DFT results

- melilite-type Y$_2$Be$_2$GeO$_7$, conduction electrons: HSE06+SOC thermoelectric power (TEP) at 900 K with doping of 1e+18 per cubic centimetre -552 μV K⁻¹, thermoelectric power (TEP) at 900 K with doping of 1e+19 per cubic centimetre -355 μV K⁻¹, thermoelectric power (TEP) at 900 K with doping of 1e+20 per cubic centimetre -170 μV K⁻¹
- trigonal YRhTeO$_6$ (space group P$\bar{3}$1c), at 300 K: r2SCAN median mean free path Λ of thermal energy carriers 56 nm, κ-weighted median phonon speed 3.1 km s⁻¹, median lifetime of heat-carrying phonons 16 ps
- Ba2ReO5 (space group Pnma): r2SCAN average frequency weighted by the Ba partial VDOS 98 cm^-1, average frequency weighted by the Re partial VDOS 187 cm^-1, average frequency weighted by the O partial VDOS 390 cm^-1
- trigonal BaCa$_2$S$_3$ (space group P$\bar{3}$m1), conduction electrons: HSE06+SOC maximum S²σ/τ at 300 K 10 ×10¹⁰ W/(m K² s), maximum S²σ/τ at 600 K 28 ×10¹⁰ W/(m K² s), maximum S²σ/τ at 900 K 49 ×10¹⁰ W/(m K² s)
- rhombohedral ordered Ga$_{0.5}$Al$_{0.5}$P (space group R3m): r2SCAN (remark: without LO-TO splitting) top zone-centre optical mode 442 cm^-1
- tetragonal Sr$_2$MgIrO$_6$ (space group I4/m): r2SCAN and HSE06 static dielectric constant ε$_0$ 18.2
- orthorhombic YCoB$_2$ (space group Pnma): r2SCAN lattice vibrational free energy at 50 K 72 meV atom⁻¹, lattice vibrational free energy at 100 K 70 meV atom⁻¹, lattice vibrational free energy at 200 K 62 meV atom⁻¹, lattice vibrational free energy at 298 K 47 meV atom⁻¹, lattice vibrational free energy at 600 K -34 meV atom⁻¹, lattice vibrational free energy at 1000 K -197 meV atom⁻¹
- rhombohedral SnS$_2$ (space group R$\bar{3}$m): r2SCAN+rVV10 lattice vibrational free energy at 50 K 39 meV atom⁻¹, lattice vibrational free energy at 100 K 36 meV atom⁻¹, lattice vibrational free energy at 200 K 21 meV atom⁻¹, lattice vibrational free energy at 298 K -5 meV atom⁻¹, lattice vibrational free energy at 600 K -124 meV atom⁻¹, lattice vibrational free energy at 1000 K -341 meV atom⁻¹